rhombohedral indium gallium zinc oxide [#160], substitutional Er on the Ga site (Er$_{\mathrm{Ga}}$), modeled as ordered, uncharged defect | r2SCAN + T-matrix (remark: not checked against measurements; the real, disordered material conducts heat much less well) | lowest-lying phonon scattering resonance frequency, phase-shift derived, sharp or broad 2.4 THz